First-principles data

We ran PET-OMAD-S (machine-learned potential) on the (11-20) surface of WC-type MoN [P-6m2] (10.0 Å film) and found that its surface energy per unit area is 2.07 J/m^2.
We ran DFT-PBEsol on orthorhombic CoNi$_2$Si$_6$ (110) [Immm, No. 71] (9.3 Å film) and found that its surface energy per unit area is 1.40 J/m^2.
When a (110)-oriented surface of MgO (magnesium monoxide) (11.9 Å film) is calculated with MACE-MPA-0 (machine-learned potential), the surface energy per unit area is 1.98 J/m^2. As measured, MgO (Fm-3m) has a surface energy of 1.2 J/m² (single crystal, solid-vapour).
We ran DFT-PBE on monoclinic ordered Cd$_{0.75}$Hg$_{0.25}$S$_{0.5}$Se$_{0.5}$ (010) [Cm, No. 8] (4.3 Å film) and found that its surface energy per unit area is 0.19 J/m^2.